Simulation summary

formula  symmetry  functional  electron band mass [m0]
Ag5PS4  Cmc21  DFT-PBEsol  0.25